{"compound": "AlCu", "space_group": "C2/m", "system": "Al interstitial (Al(i)), β = 125°", "method": "DFT (r2SCAN)", "remark": "not checked against measurements; its lowest form is Al on Cu's site plus Cu interstitial", "migration volume (along c) [Å³]": -2.8, "Vineyard attempt frequency (along c) [THz]": 330, "magnitude of the saddle's imaginary frequency (along c) [THz]": 2.8}
{"compound": "Si–N bond cleavage by F⁻ in the silicon nitride cluster model Si(NH2)3-NH2 in aqueous solution", "system": "associative pathway, 3 additional explicit waters, etchant concentration 1 mol/L", "method": "ωB97M-V/C-PCM//B3LYP-D4", "remark": "this method missed its lab check", "Gibbs energy of the reactant complex relative to the separated reactants (25 °C) [kJ/mol]": 32.4, "Gibbs energy of the first transition state relative to the separated reactants (Si-F forms, 25 °C) [kJ/mol]": 76.2, "Gibbs energy of the first intermediate relative to the separated reactants (adduct, 25 °C) [kJ/mol]": 56.0, "Gibbs energy of the second transition state relative to the separated reactants (H transfer, 25 °C) [kJ/mol]": 60.9, "Gibbs energy of the second intermediate relative to the separated reactants (adduct, 25 °C) [kJ/mol]": 44.7, "Gibbs energy of the third transition state relative to the separated reactants (Si-N breaks, 25 °C) [kJ/mol]": 75.3}
{"compound": "elementary step Al(C2H5)3Cl* + ScCl2* → Al(C2H5)2Cl* + Sc(C2H5)Cl2* on Al/Sc-terminated Al3Sc(111)", "method": "optB88-vdW//rev-vdW-DF2", "remark": "this method puts whole depositions too far uphill", "reaction energy (each species adsorbed separately) [eV]": -0.76}
{"compound": "substitutional Sn at the Co site 0.2 Å below the Al/Co-terminated CoAl(110) surface", "system": "Sn moves off-site on relaxation", "method": "RPBE on rescaled rev-vdW-DF2 geometries", "remark": "the same calculation in rev-vdW-DF2 missed its lab check on pure metals; metastable, as the impurity lies lower away from the site", "substitution energy (Sn taken from solid α-Sn, Co returned to ferromagnetic solid Co) [eV]": 0.08, "segregation energy (from the like site 4.1 Å deep, negative if this site is favored) [eV]": -3.81}
{"compound": "Si3H8* on Si-terminated IrSi(011) (setting with b < a < c)", "method": "rev-vdW-DF2", "remark": "this method missed its lab check on binding energies; some starts fell apart, so it may be short-lived", "harmonic free energy of adsorption at 10 Pa (200 °C) [eV]": 0.64, "harmonic free energy of adsorption at 10 Pa (300 °C) [eV]": 0.90, "harmonic free energy of adsorption at 10 Pa (400 °C) [eV]": 1.15}
{"compound": "SiClI3(ads) → SiI3(ads) + Cl(ads) on TiSi(210) (Si termination, b < c < a setting)", "method": "r2SCAN+rVV10//rev-vdW-DF2", "remark": "the same calculation in rev-vdW-DF2 missed its lab check; an earlier saddle may be higher; it probably has a faster way to split; no saddle was found on the path", "energy of the proposed path's top relative to the gas-phase reactant [eV]": -1.96}
{"compound": "alpha-Al2O3", "system": "C-on-Al substitution (C(Al)), BTE-RTA, T = 300 K, off-centre C with q = +1, n_def = 1 × 10^20 cm^-3, phonon–electron scattering omitted", "method": "PBEsol (partly with r2SCAN force constants) + T-matrix and Boltzmann transport", "remark": "the same calculation in r2SCAN missed its lab check on dopants that give free carriers; the defect's scattering is probably a little low", "phonon frequency (below which 50% of the heat is carried) [THz]": 3.8, "phonon mean free path (below which 50% of the heat is carried) [nm]": 62}
{"compound": "an extra K atom in amorphous SiO2 with one OH group to six Si", "system": "charge +1, mean over cells", "method": "r2SCAN+rVV10 on r2SCAN geometries", "remark": "not checked against measurements; the glass is a bond-switching model", "barrier to migrate 10 Å from its lowest site [eV]": 0.84}